Calculated properties

Within DFT-HSE06, a (010)-oriented surface of orthorhombic TaNiGe (space group No. 62) (3.7 Å film) is found to have a computed energy gap of 0.00 eV.

Within DFT-r2SCAN, orthorhombic La₄HF₃Cl₈ (space group No. 44) is found to have a computed energy gap of 4.36 eV.

Within DFT-PBEsol, substitutional Pd on the Pt site (14-fold site) in monoclinic Fe₃Co₃Pt₂Ni₂ (space group No. 6) (1 in 6) is found to have a lattice parameter along the a axis of 6.383 Å, a cell parameter along the b axis of 2.725 Å, a lattice parameter c of 6.766 Å, an average bond length at the dopant site (14 nearest neighbors) of 2.717 Å and a lattice volume change on a per-atom basis of -0.116 %.

Within SOGGA, a neutral missing Y atom in tetragonal Y₂Pt₂Bi (space group No. 127) (30-atom cell, from the pure elements) (remark: doubtful: it includes the strain energy of another functional's geometry) is found to have an energy of formation of 4.50 eV.

ThCr2Si2-type NdCo₂P₂ was studied in DFT-r2SCAN (remark: doubtful: it includes the strain energy of another functional's geometry), where its ΔEf equals -1.00 eV per atom.

Within DFT-PBEsol, Na2Sb2Se3S (space group Pm) (remark: doubtful) is found to have a hole conductivity effective mass (directional harmonic mean) of 0.842 m0.

Within HLE16, Na substituting for Ta in B-Ta2O5 (space group C2/c) (1 in 8) is found to have a total magnetic moment per cell of 4.004 Bohr magnetons and a maximum local spin moment of 1.297 Bohr magnetons.

Within MS1, substitutional Ni on the Al site (next to 2 Al and 10 Pt) in orthorhombic Pt₅Al₃ (space group No. 55) (1 in 12) (remark: doubtful: it includes the strain energy of another functional's geometry) is found to have a substitution energy E_sub of 2.23 eV.